{"formula": "ordered SnBi2Te0.5Se0.5", "sg": "R3m, rhombohedral", "xc": "r²SCAN+rVV10", "energy relative to competing phases [meV per atom]": 37, "DOS(EF) [per eV per atom]": 0.03}
{"formula": "RbBF4 (rubidium tetrafluoroborate)", "sg": "F-43m, cubic", "xc": "DFT-r2SCAN", "energy relative to competing phases [meV per atom]": 35}